Simulation summary

K5Ti2F12 (P1) by r2SCAN+U -> number of 3p electrons per potassium atom in filled states 6.0, K 3p-band center vs. VBM (occupied states) -14.21 eV, number of 3d electrons per titanium atom in filled states 1.8, Ti 3d-band center vs. VBM (occupied states) -5.83 eV, number of 2p electrons per fluorine atom in filled states 5.6, F 2p-band center vs. VBM (occupied states) -6.00 eV
LaScSn6 (P4/mmm) by r2SCAN meta-GGA -> number of 5d electrons per lanthanum atom in filled states 2.3, occupied La 5d band centre relative to EF -3.06 eV, number of 4f electrons per lanthanum atom in filled states 0.2, occupied La 4f band centre relative to EF -1.25 eV, number of 3d electrons per scandium atom in filled states 1.9, occupied Sc 3d band centre relative to EF -2.07 eV
Mn2RuIr6 (P-1) by r2SCAN meta-GGA -> number of 3d electrons per manganese atom in filled states 5.6, occupied Mn 3d band centre relative to EF -2.99 eV, number of 4d electrons per ruthenium atom in filled states 7.2, occupied Ru 4d band centre relative to EF -3.24 eV, number of 5d electrons per iridium atom in filled states 7.9, occupied Ir 5d band centre relative to EF -3.86 eV
Fe3Pd12Cu (P4/mmm) by r2SCAN meta-GGA -> number of 3d electrons per iron atom in filled states 6.3, occupied Fe 3d band centre relative to EF -4.06 eV, number of 4d electrons per palladium atom in filled states 9.3, occupied Pd 4d band centre relative to EF -2.90 eV, number of 3d electrons per copper atom in filled states 9.8, occupied Cu 3d band centre relative to EF -2.11 eV
Sc3AsTe2 (C2/m) by r2SCAN meta-GGA -> number of 5s electrons per tellurium atom in filled states 1.7, occupied Te 5s band centre relative to EF -12.56 eV, number of 5p electrons per tellurium atom in filled states 4.7, occupied Te 5p band centre relative to EF -4.19 eV
NbPdPt (Pmmm) by r2SCAN meta-GGA -> number of 4d electrons per niobium atom in filled states 4.1, occupied Nb 4d band centre relative to EF -2.74 eV, number of 4d electrons per palladium atom in filled states 9.2, occupied Pd 4d band centre relative to EF -3.44 eV, number of 5d electrons per platinum atom in filled states 8.9, occupied Pt 5d band centre relative to EF -3.71 eV
C12H13B2N (P-1) by r2SCAN+rVV10 -> number of 2p electrons per carbon atom in filled states 2.8, C 2p-band center vs. VBM (occupied states) -5.06 eV, number of 1s electrons per hydrogen atom in filled states 0.8, H 1s-band center vs. VBM (occupied states) -5.15 eV, number of 2p electrons per boron atom in filled states 2.4, B 2p-band center vs. VBM (occupied states) -3.44 eV
BaAg2Ga6 (Immm) by r2SCAN meta-GGA -> number of 5p electrons per barium atom in filled states 5.9, occupied Ba 5p band centre relative to EF -13.84 eV, number of 4d electrons per silver atom in filled states 9.8, occupied Ag 4d band centre relative to EF -5.20 eV, number of 4s electrons per gallium atom in filled states 1.2, occupied Ga 4s band centre relative to EF -6.54 eV
erbium arsenide (ErAs) (Fm-3m) by r2SCAN meta-GGA -> number of 5d electrons per erbium atom in filled states 2.0, number of 4s electrons per arsenic atom in filled states 1.5, occupied As 4s band centre relative to EF -10.48 eV, number of 4p electrons per arsenic atom in filled states 4.0, occupied As 4p band centre relative to EF -2.39 eV
InGa2Sb3 (Cc) by r2SCAN+rVV10 -> number of 5s electrons per antimony atom in filled states 1.4, Sb 5s-band center vs. VBM (occupied states) -9.58 eV, number of 5p electrons per antimony atom in filled states 3.4, Sb 5p-band center vs. VBM (occupied states) -2.87 eV
Sr2CaAg (P4mm) by r2SCAN meta-GGA -> number of 4d electrons per silver atom in filled states 9.9, occupied Ag 4d band centre relative to EF -4.89 eV
C5H16NO5P (P-1) by r2SCAN+rVV10 -> number of 2p electrons per oxygen atom in filled states 5.0, O 2p-band center vs. VBM (occupied states) -2.72 eV, number of 2p electrons per nitrogen atom in filled states 2.5, N 2p-band center vs. VBM (occupied states) -5.71 eV
NaNbOCl4 (C2) by r2SCAN+rVV10 -> number of 4d electrons per niobium atom in filled states 2.8, Nb 4d-band center vs. VBM (occupied states) -3.05 eV, number of 2p electrons per oxygen atom in filled states 4.7, O 2p-band center vs. VBM (occupied states) -2.73 eV, number of 3p electrons per chlorine atom in filled states 5.4, Cl 3p-band center vs. VBM (occupied states) -1.36 eV
molybdenum diselenide (MoSe2) (P-6m2) by r2SCAN+rVV10 -> number of 4d electrons per molybdenum atom in filled states 5.2, Mo 4d-band center vs. VBM (occupied states) -2.75 eV, number of 4p electrons per selenium atom in filled states 4.2, Se 4p-band center vs. VBM (occupied states) -3.25 eV
Ca3Au9Ga2 (Pnnm) by r2SCAN meta-GGA -> number of 5d electrons per gold atom in filled states 9.7, occupied Au 5d band centre relative to EF -4.67 eV, number of 4s electrons per gallium atom in filled states 1.4, occupied Ga 4s band centre relative to EF -6.85 eV, number of 4p electrons per gallium atom in filled states 2.8, occupied Ga 4p band centre relative to EF -3.28 eV
RbGeON (Pca21) by r2SCAN meta-GGA -> number of 4p electrons per rubidium atom in filled states 5.9, Rb 4p-band center vs. VBM (occupied states) -9.74 eV, number of 4s electrons per germanium atom in filled states 0.7, Ge 4s-band center vs. VBM (occupied states) -8.16 eV, number of 4p electrons per germanium atom in filled states 1.2, Ge 4p-band center vs. VBM (occupied states) -3.86 eV
LiBi2IrO6 (P2_1/c) by r2SCAN meta-GGA -> number of 6s electrons per bismuth atom in filled states 1.8, Bi 6s-band center vs. VBM (occupied states) -9.01 eV, number of 6p electrons per bismuth atom in filled states 1.3, Bi 6p-band center vs. VBM (occupied states) -4.38 eV, number of 5d electrons per iridium atom in filled states 6.4, Ir 5d-band center vs. VBM (occupied states) -4.13 eV
YMg2Al2 (I4/mmm) by r2SCAN meta-GGA -> number of 4d electrons per yttrium atom in filled states 2.1, occupied Y 4d band centre relative to EF -1.73 eV, number of 3p electrons per aluminum atom in filled states 3.0, occupied Al 3p band centre relative to EF -2.20 eV
La2Ir3PtGa4 (P-4m2) by r2SCAN meta-GGA -> number of 5d electrons per lanthanum atom in filled states 2.0, occupied La 5d band centre relative to EF -3.03 eV, number of 4f electrons per lanthanum atom in filled states 0.2, occupied La 4f band centre relative to EF -2.07 eV, number of 5d electrons per iridium atom in filled states 8.1, occupied Ir 5d band centre relative to EF -2.67 eV
BaAg2Se2 (I4/mmm) by r2SCAN+rVV10 -> number of 4d electrons per silver atom in filled states 9.9, Ag 4d-band center vs. VBM (occupied states) -3.66 eV, number of 5p electrons per barium atom in filled states 6.0, Ba 5p-band center vs. VBM (occupied states) -13.17 eV, number of 4p electrons per selenium atom in filled states 5.2, Se 4p-band center vs. VBM (occupied states) -2.40 eV
NbNiIn (F-43m) by r2SCAN meta-GGA -> number of 5p electrons per indium atom in filled states 2.4, In 5p-band center vs. VBM (occupied states) -2.44 eV
La7YAl8O24 (Pm-3m) by r2SCAN meta-GGA -> number of 3p electrons per aluminum atom in filled states 0.6, Al 3p-band center vs. VBM (occupied states) -4.06 eV, number of 2p electrons per oxygen atom in filled states 5.0, O 2p-band center vs. VBM (occupied states) -2.28 eV
Pb2TmSbO6 (C2/c) by r2SCAN meta-GGA -> number of 5s electrons per antimony atom in filled states 0.7, Sb 5s-band center vs. VBM (occupied states) -7.94 eV, number of 5p electrons per antimony atom in filled states 1.1, Sb 5p-band center vs. VBM (occupied states) -4.66 eV, number of 2p electrons per oxygen atom in filled states 5.0, O 2p-band center vs. VBM (occupied states) -2.30 eV
Ti4Mo3Pt (Pmmm) by r2SCAN meta-GGA -> number of 3d electrons per titanium atom in filled states 2.8, occupied Ti 3d band centre relative to EF -1.59 eV, number of 4d electrons per molybdenum atom in filled states 5.5, occupied Mo 4d band centre relative to EF -1.67 eV, number of 5d electrons per platinum atom in filled states 8.8, occupied Pt 5d band centre relative to EF -4.18 eV